Within harmonic transition-state theory on RPBE//rev-vdW-DF2, CH₃CH₂I* → CH₃CHI* + H* on acac-precovered Rh(111) (1.9 acac/nm²) (1.57 nm² cell, acac: acetylacetonate) (remark: the reactant is unbound in this method, so this means little) is found to have a log10 of the forward rate coefficient in s⁻¹ at 200 °C of 2.0, a log10 of the forward rate coefficient in s⁻¹ at 300 °C of 3.8 and a log10 of the forward rate coefficient in s⁻¹ at 400 °C of 5.0. a free-standing (001) film of 6 cation layers cut from polar orthorhombic (Pca21) Hf0.5Zr0.5O2 (polar axis c, Hf and Zr in alternate planes, 1×2 cell, with 2 × (OH⁻ added on the positive face and H⁺ added on the negative face), doped with 1 Ta for Hf and 1 N for O per 53 Å² cell, dopants in the outermost cation layer at the polarization's negative face) was studied in one-shot HSE06 on r2SCAN+rVV10 orbitals and geometries (remark: not checked against measurements), where its energy of solution with monoclinic TaON as reactant and monoclinic HfO₂ as product equals -0.554 eV per Ta. Within r2SCAN+rVV10, the MoSi₂(110)/wz-ZnO(0001)/MoSi₂(110) stack in short circuit (8 cation planes thick, tetragonal MoSi2 strained to fit the film, abrupt single-domain model) (remark: not checked against measurements) is found to have a minimum principal strain of the electrode matched to the film (tensile positive) of -5.6 % and a major principal strain imposed on the electrode to fit the film (positive in tension) of -5.3 %. A nearest-neighbor Ti_Zr–La_Zr pair in monoclinic ZrO₂ (space group P2₁/c, #14) (charge -2, spin 1/2, about C1 symmetry, nucleus: O with 1 Ti at 2.02 Å and 2 Zr at 2.02 to 2.14 Å, 2.02 Å from the atom with the most spin) was studied in DD-PBE0 on HSE06 geometries, where its ¹⁷O hyperfine coupling (A_xx + A_yy + A_zz)/3 equals 2.32 MHz, its anisotropic ¹⁷O hyperfine coupling constant b (A∥ = a + 2b) equals -1.68 MHz, its ¹⁷O quadrupole coupling constant equals -0.54 MHz and its net spin within the atom's Voronoi cell equals 0.010 electrons. Within rev-vdW-DF2 with HSE06 band edges, Te_P in tetragonal InAlP₂ (space group P4̄m2, #115) (with the pure elements as reservoirs) (remark: not converged with the cell's size; not checked against measurements) is found to have a formation energy for E_F in the middle of the band gap of 0.67 eV and a lowest-formation-energy charge state at midgap of 1 e. A nearest-neighbor O_C–B_Si pair in 3C-SiC (space group F4̄3m, #216) (3C polytype, charge +1, C3v symmetry, atom: the defect's O, with 3 Si as neighbours) was studied in r²SCAN, where its single-atom spring constant k_max along the stiffest direction with all other atoms clamped equals 14.2 eV/Å², its on-site force constant along the intermediate principal axis (all other atoms fixed) equals 14.1 eV/Å² and its lowest eigenvalue of the single-atom Hessian (all other atoms frozen) equals 10.1 eV/Å². An ordered monolayer of the carboxylic acid C11H5F17O2 (R-COOH → RCOO* + ½ H2, R = 1H,1H,2H,2H-perfluorodecyl) on pristine ZrN(100) (2.73 molecules per nm², 2 per cell) was studied in BEEF-vdW on rev-vdW-DF2 geometries (remark: this kind of calculation missed its lab check; such changes were mostly too negative), where its coating-induced work function change equals 0.79 eV. SiH₃I* → SiH₂I* + H* on the Sc/Si-terminated ScSi(010) surface (lattice constants c < a < b) was studied in optB88-vdW//rev-vdW-DF2 (remark: the same calculation in rev-vdW-DF2 missed its lab check; a pose with a barely broken bond is lower; the path may rise further; the barrier may be far too high, as the path may not begin at the reactant's lowest pose; it probably has a faster way to split; only an estimate, as no saddle converged), where its transition-state energy relative to the adsorbed reactant equals 1.15 eV. A nearest-neighbor Zr_Al–C_N pair in wurtzite AlN (space group P6₃mc, #186) (charge -1, spin 1/2, about Cs symmetry, nucleus: Al with 4 N at 1.86 to 1.91 Å, 3.01 Å from the atom with the most spin) was studied in DD-PBE0 on HSE06 geometries, where its ²⁷Al nuclear quadrupole coupling constant (NQCC) equals -2.15 MHz and its net spin within the atom's Voronoi cell equals 0.018 electrons. a single B adatom on the Pt(100) surface was studied in RPBE (remark: the same calculation in r2SCAN+rVV10 missed its lab check on barriers; the saddle lies beneath the surface), where its E_a for hopping along the fast-diffusion direction equals 1.205 eV. A Ga atom (bonded to 1 H at 1.76 Å and 4 N at 2.00 to 2.01 Å; bonded to the added H; 4.0 Å into the GaN from the interface at the N face (000-1) of GaN) at interstitial H (charge -1; 4.6 Å into the GaN from the interface at the N face (000-1) of GaN) in a stack of Si3N4 on the polar faces of GaN was studied in r2SCAN ΔSCF on HSE06 geometries (remark: atoms' shifts narrowly missed their lab check; one small model of the interface), where its Ga 2p core-level shift (CLS) referenced to the same atom in the defect-free cell equals -0.77 eV. Within r2SCAN+rVV10, the Pt(001)/P4mm-BaTiO₃(001)/Pt(001) junction in short circuit (17 cation planes thick, ending in BaO, at -3% biaxial strain, fcc Pt strained to fit the film, abrupt single-domain model, planes counted from the interface that the polarization points away from) (remark: not checked against measurements) is found to have a polar cation–anion off-centring along the film normal in cation layer 7 of 0.26 Å, a polar cation–anion off-centring along the film normal in cation layer 8 of 0.25 Å, a polar cation–anion off-centring along the film normal in cation layer 9 of 0.26 Å, a polar cation–anion off-centring along the film normal in cation layer 10 of 0.25 Å, a polar cation–anion off-centring along the film normal in cation layer 11 of 0.27 Å and a polar cation–anion off-centring along the film normal in cation layer 12 of 0.25 Å. C_O with added H near the a-HfO₂/a-InGa₃Zn₂O₈ interface (0.1 Å into the amorphous HfO2 from interface 1) was studied in TASK (remark: one site in one model; a metastable level in HSE06; the glass itself may hold the carrier; includes a wider rearrangement of the stack; its depth differs with its charge; the same calculation in HSE06 missed its lab check), where its ε(+2/+1) − E_VBM, a-InGa₃Zn₂O₈ equals 2.10 eV. Within r²SCAN, an O atom (of a hydroxyl; neighbours In at 2.12 Å (which has 6 O), Ga at 2.17 Å (6 O), In at 2.52 Å (4 O); H at 0.972 Å; 0.97 Å from the defect) at interstitial H (charge -1; as a hydroxyl; nearest metals In at 2.5 Å, Ga at 2.7 Å, In at 2.8 Å, In at 2.8 Å and Ga at 2.9 Å) in a-In-Ga-O (cation ratio In:Ga = 2:1) (remark: not checked against measurements; a learned potential made the glass; it may ionize in a larger cell; metals trap two of the electrons, and in HSE06 such forms are almost never as stable as charge +1; includes a lasting rearrangement of the glass; without the cell's charged background, about 0.2 eV higher per unit of positive charge; with the core hole its sign may differ) is found to have an O 1s binding energy shift without final-state effects, relative to the O average in the defect-free film of 0.53 eV and a change in the atom's initial-state O 1s binding energy on introducing the defect of 1.27 eV. The ligand transfer Cl* + Hacac → acac* + HCl, which hands acac to a top Ga atom (originally bonded to 3 N and 2 Cl) on GaN(0001) with Cl:Ga(top) = 3:4 (1.05 nm² cell) was studied in rev-vdW-DF2//r2SCAN+rVV10 (remark: r2SCAN+rVV10 missed its lab check on barriers; a higher saddle may lie on the way; includes a rearrangement after desorption; other bonds change too; the polar slab has an unscreened field), where its overall energy barrier, desorption included (largest energy rise from any state to any later state) equals 1.24 eV. A nearest-neighbor Zr_Si–Al_Si pair in low quartz (SiO₂) (in its lowest form at each charge) was studied in DD-r2SCAN (remark: not checked against measurements), where its defect relaxation volume for q = 0 equals 26.2 Å3.